Computed values

With r2SCAN, we obtain for an O atom (bonded to 1 In and 2 Ga; 3.19 Å from the defect) at an O vacancy holding one H (charge +1; as H on metal; the missing O was bonded to 2 In and 2 Zn; nearest metals In at 2.0 Å, Zn at 2.2 Å, Zn at 2.2 Å, In at 2.6 Å and Zn at 3.2 Å) in InGaZnO4 with an amorphous structure (remark: not checked against measurements; a learned potential made the glass; without the cell's charged background, about 0.2 eV higher per unit of positive charge; with the core hole its sign may differ) an initial-state O 1s binding-energy shift (relative to its element's mean in the defect-free film) of -0.10 eV and an initial-state O 1s binding-energy shift (relative to the same atom without the defect) of 0.17 eV.